α-quartz silica (P3221, No. 154), As_O defect, spin magnetic moments of 1 and 0 μB in charge states +2 and +1, respectively, metastable in charge state +2 / HISS (remark: the spin is unsure; one vibration describes it poorly; a lower state was found; such values missed their lab check) / Huang Rhys factor (charge +2, from the geometry of charge +1): 65 / effective phonon energy (charge +2, along the +2/+1 configuration coordinate): 20 meV / Huang Rhys factor (charge +1, from the geometry of charge +2): 110 / effective phonon energy (charge +1, along the +2/+1 configuration coordinate): 14 meV / emission width at 0 K (electron capture at charge +2): 0.56 eV
wurtzite Al0.75Sc0.25N co-doped with Zn (2.08% of cation sites) and Zr (2.08% of cation sites), fully relaxed, single Al34Sc12ZrZnN48 SQS / r2SCAN+rVV10 (remark: not checked against measurements) / lattice constant a: 3.232 Å / lattice constant c: 5.016 Å
Al(CH3CH(CH2)CH3)2* + RhF6* → Al(CH3CH(CH2)CH3)2F* + RhF5* on the Al/Rh-terminated RhAl(110) surface / rev-vdW-DF2 (remark: further bonds break past the saddle) / Rh-F distance in the transition state (breaking bond): 2.67 Å / Al-F distance in the transition state (forming bond): 3.02 Å / magnitude of the transition state's imaginary frequency (rigid slab): 86 cm-1 / net Bader charge on the adsorbate in the transition state: -1.80 e
amorphous gallium-zinc oxide (1:1 Ga:Zn), Zn atom (bonded to 4 O; to 5 O without the defect; 3.27 Å from the defect) at interstitial H (charge +1; as a hydroxyl; nearest metals Ga at 2.4 Å, Ga at 2.6 Å, Zn at 2.6 Å, Zn at 2.6 Å and Zn at 2.6 Å) / HSE06 on r2SCAN geometries (remark: such values missed their lab check; a learned potential made the glass; includes a lasting rearrangement of the glass) / quadrupole coupling C_Q of ⁶⁷Zn: -22.6 MHz
amorphous Si3N4 with 4.3 NH2 and 4.3 NH per nm², reaction [C4H10N]H* + Ru(EtCp)2 → [C4H10N]Ru(EtCp)* + EtCpH (Ru(EtCp)2 = bis(ethylcyclopentadienyl)ruthenium) at a full inhibitor layer of butylamine (bound by BuNH2 → C4H11N*; 1.7 per nm²), less one molecule per cell,, 1.16 nm² cell / r2SCAN+rVV10 (remark: not checked against measurements; from a constrained structure, not a true saddle; its edge-sharing tetrahedra may be unusually reactive; one patch of a glass that a learned potential made; the slab has a lower form) / transition-state energy (relative to the separated reactants): 3.85 eV / activation barrier (from the adsorbed state): 4.89 eV
dissociation of adsorbed Mo(CH2CHCH2) into Mo* and CH2CHCH2* on Mo(321) / optB88-vdW//rev-vdW-DF2 (remark: this method puts whole depositions too far uphill) / reaction energy (each species adsorbed separately): -0.06 eV
Al3Ta (tantalum trialuminide) (I4/mmm, No. 139), N_i defect, D0₂₂ phase / RPBE + defect scattering theory (remark: not checked against measurements; only the initial slope, as a whole at.% may add far less; spin-orbit coupling would change it) / residual resistivity in the dilute limit (averaged over directions): 33.5 μΩ cm per at.%
isolated neutral Cu–Lu atom pair, lowest state found, referenced to the free atoms / scalar-relativistic CCSD(T) (remark: not checked against measurements) / interaction energy (1.5 Å apart): 12.31 eV / interaction energy (1.6 Å apart): 7.488 eV / interaction energy (1.8 Å apart): 2.010 eV / interaction energy (2 Å apart): -0.572 eV / interaction energy (2.2 Å apart): -1.804 eV
otherwise clean Si(001)-2×1, band of the symmetric Si-H stretch of SiH2 bonded to two Si (one mode per cell) at the reacting site before the step SiH2* → Si* + H2(g) (bridging the two atoms of one dimer (Si and Si)), 2.4 nm² cell / r2SCAN+rVV10 / mean length of the stretching bonds: 1.482 Å / Cartesian force constant between the bond's two atoms (along the bond): 17.0 eV/Å²
a-Al2O3 with 7.2 F/nm², reaction AlBr* + 2 F* → Al vacancy + AlF2Br(g) at a top Al atom (originally bonded to 2 O and 2 F), 1.11 nm² surface cell / HSE06-D3(BJ)//r2SCAN+rVV10 (remark: not checked against measurements; one patch of a glass that a learned potential made; the surface is metastable, as it has a lower form) / desorption energy of the etch product: 3.26 eV
Si2ON2 (Cmc21), Ru on Si's site / DD-RSH-CAM (remark: less sure for a partly filled d or f shell; the carriers may be the host's own; a charge may not be stable; the host's gap may be too wide) / transition level above valence band (+2/+1): 0.54 eV / transition level below conduction band (+2/+1): 7.57 eV / transition level above valence band (-3/-4): 7.25 eV / transition level below conduction band (-3/-4): 0.86 eV
Ni/Si-terminated NiSi(111) bearing a Cp adlayer, surface cell area 1.16 nm² / rev-vdW-DF2 (remark: not checked against measurements; the surface itself rearranges) / mean formation energy per adsorbate (3.5 per nm², against CH4(g) and H2(g)): 4.92 eV / mean formation energy per adsorbate (4.3 per nm², against CH4(g) and H2(g)): 5.29 eV
clean Pd(111), etch step XeF2(g) → F (on 3 Pd) + XeF (on 1 Pd) (XeF2 breaking its Xe-F bond), 1.05 nm² surface cell / r2SCAN+rVV10 (remark: r2SCAN+rVV10's magnetism here may be an artefact) / zero-point correction to the reaction energy (from the separated reactants to the product): -0.01 eV
amorphous hydrogenated silicon carbide (a-SiC:H) containing 42 at.% hydrogen (Si40C44H60 model), reaction Si-Si + H2 → Si-H + H-Si of one molecule with one Si-Si bond, at one 2.29 Å bond picked for a low transition state, with the attacked Si bonded to 2 C and 2 Si, and the leaving Si to 1 H, 2 C and 1 Si at angles of 94°, 107° and 116° to the bond / r2SCAN+rVV10 (remark: the glass is a bond-switching model; other bonds change too) / zero-point correction to the transition-state energy (relative to the free gas and the empty glass): 0.08 eV / zero-point correction to the reaction energy (from the free gas and the empty glass): 0.17 eV
Mg-doped wurtzite AlN with 18.8% cation substitution and compensating N vacancies on 6.25% of N sites, zero stress, one Al39Mg9N45 special quasirandom structure (SQS), single-domain / DFT (PBEsol) (remark: not checked against measurements) / piezoelectric constant e33: 1.98 C/m² / piezoelectric constant e31: -0.58 C/m² / piezoelectric constant e15: -0.34 C/m² / piezoelectric constant e31,f of a clamped film: -1.46 C/m²
Cl-covered Si(001)-2×1, strained by −1.5% in its plane, reaction Sn (second layer) + Si (top layer) → Sn (top layer) + Si (second layer) (direct exchange between the top two layers; the two bonded atoms swap places directly, with no adatom or vacancy to help), 2.29 nm² cell / rev-vdW-DF2//r2SCAN+rVV10 (remark: not checked against measurements) / reaction energy: -0.06 eV
non-crystalline In–Ga–Zn oxide with [In]:[Ga]:[Zn] = 1:1:2, O atom (bonded to 2 In and 1 Ga; 3.22 Å from the defect) at an O vacancy (charge 0; the missing O was bonded to 1 In, 1 Ga and 2 Zn; nearest metals In at 1.5 Å, Zn at 2.2 Å, Zn at 2.3 Å, Ga at 2.7 Å and Zn at 3.5 Å) / DFT (r2SCAN) (remark: such values missed their lab check; a learned potential made the glass) / quadrupole coupling C_Q of ¹⁷O: -4.35 MHz / field-gradient asymmetry η: 0.77
thermal ALD of Rh on Rh(111) using RhCl3 and H2, doses: 10 Pa for 2 s then 100 Pa for 10 s, with 5 s purges / a mean-field microkinetic model on r2SCAN+rVV10//rev-vdW-DF2 (worse than guessing on published processes) (remark: this model missed its lab check; the slab's lower magnetic state isn't used; unlimited, CVD-like growth from an endless supply of gas) / net Rh growth per cycle (400 °C): 6.5 atoms/nm²
e + MoO2Cl(OH) → O + MoOCl(OH)+ + 2e (dissociative ionization, gas phase) / ωB97M-V//ωB97X-D3(BJ) (remark: not checked against measurements) / thermochemical threshold energy at 0 K: 14.71 eV
amorphous HfO2 film surface with an areal OH density of 6.7/nm², (cyclopentadienyl)tris(dimethylamido)hafnium adsorbed on a full inhibitor layer of iodoethane (bound by EtI → C2H5* + I*; 1.7 per nm²), less one molecule per cell,, 1.19 nm² supercell / r2SCAN+rVV10 (remark: not checked against measurements; one patch of a glass that a learned potential made) / molecular adsorption energy (negative if bound): -1.36 eV
Al(111) with 0.9 Br per nm² on its terrace, etch step *AlBr + *Br → AlBr2(g) (the Al is an adatom, and takes Br from the terrace), 1.10 nm² cell / rev-vdW-DF2//r2SCAN+rVV10 (remark: not checked against measurements; the open-shell product is less sure; the saddle may be that of another motion) / overall barrier (largest rise from any state to a later one, desorption included): 2.24 eV
gaseous Hf(NMe2)4(SMe2) / PBE0-D3(BJ) / shortest Hf-N distance (centre to ligand): 2.053 Å / longest Hf-N distance (centre to ligand): 2.063 Å / Hf-S distance (centre to ligand): 2.922 Å / intrinsic atomic orbital charge on the central Hf: 1.31 e / Bader charge on the central Hf: 2.46 e
lone titanium (Ti) atom on free-standing monolayer h-BN with an isolated B vacancy, lattice stretched 4% in both in-plane directions / HSE06+rVV10 on r2SCAN+rVV10 geometries (remark: not checked against measurements; leaving the opening costs more) / barrier to pass through the sheet from where it lands: 0.49 eV
bare RuAl(110) surface, O atom (bonded to C, and to Ru of the surface; one of 3 alike) of intact adsorbed tricarbonyl(1,3-cyclohexadiene)ruthenium, at a coverage of 1.00/nm² / r2SCAN ΔSCF on r2SCAN+rVV10 geometries (remark: its lab check passed, but had no case like this) / core-level O 1s binding energy (from the Fermi level, calibrated to one measured line): 530.91 eV